Calculated properties

At the TASK on r²SCAN+rVV10 geometries level, a shorted capacitor of wurtzite Al0.67Sc0.33N (0001) between Pt(111) electrodes (8 cation planes thick, ordered alloy with zigzag chains of the rarer cation, fcc Pt strained to fit the film, abrupt single-domain model, with Hf in place of all the outermost cations at its top interface, at the top electrode) (remark: the same calculation in r2SCAN+rVV10 missed its lab check; includes any change in the interface's bonding) shows a change in the electron barrier on polarization switching (pointing away from the electrode minus toward it) of 1.73 eV.

At the PBEsol on r²SCAN+rVV10 geometries level, a ferroelectric Pca2_1 Hf0.5Zr0.5O2(001) film sandwiched between Ti-terminated TiN(111) electrodes under short-circuit conditions (8 cation planes thick, ordered alloy, rock-salt TiN strained to fit the film, single domain, polarization counted from cubic fluorite, with Ga in place of all the outermost cations and 1/2 O removed for each outermost cation at its top interface, at the top electrode) (remark: the same calculation in r2SCAN+rVV10 missed its lab check; an interface reacted; includes any change in the interface's bonding) shows a change in the electron barrier on polarization switching (pointing away from the electrode minus toward it) of 0.53 eV.

At the r²SCAN+rVV10 level, the short-circuited W(110)/Pca2_1-Hf0.5Zr0.5O2(001)/W(110) heterostructure (8 cation planes thick, ordered alloy, bcc W strained to fit the film, abrupt single-domain model, polarization counted from cubic fluorite, with 1/6 O added for each outermost cation at its top interface, at the top electrode) (remark: this method missed its lab check; includes any change in the interface's bonding) shows a change in the electron barrier on polarization switching (pointing away from the electrode minus toward it) of -0.44 eV and an effective screening length of -0.033 Å.